At the r²SCAN level, MgPtSn(10-10) surface [P-62m, No. 189] (4.3 Å film) shows a mean distance to the nearest neighbour of 2.668 Å, a distance between the film's outermost nuclei of 3.657 Å and a shortest distance between two atoms of 2.659 Å.

According to PET-MAD-S 1.6 (machine-learned potential), Na on the Rb site in RbH3O2 [Cmc21, No. 36] (1 in 6) (remark: doubtful: it relaxed to a cell whose proportions differ from the given one's by over 8%) has a substitution energy of 0.39 eV.

At the DFT-LDA level, Zr substituting for Ti in TiCuAl4 [I4/mmm] (1 in 4) shows a density of states within about 0.4 eV of the Fermi level of 0.821 states/eV per atom.

According to rVV10, a neutral Se vacancy defect in SnZnSeTe [Cm, No. 8] (36-atom cell, from the pure elements) has a defect formation energy of 1.66 eV.